Calculations on monoclinic ScNaV2O7 (C2, monoclinic) with DFT-HSE06 yield a calculated bandgap of 4.8 eV.

With DFT-r2SCAN, we obtain for monoclinic Ta3NbO10 (Cm, monoclinic) (at 8 GPa) (remark: doubtful: the cell's symmetry or starting geometry may have kept it from a lower structure) a calculated bandgap of 3.0 eV.

With DFT-PBEsol, we obtain for orthorhombic RuAuNi4Si6 (Pmm2, orthorhombic) a calculated bandgap of 0.0 eV.

Calculations on CdLaAu2Zn2 (P-3m1) (+2.25% uniaxial strain along [11-20]) with DFT-HSE06 yield a calculated bandgap of 0.0 eV.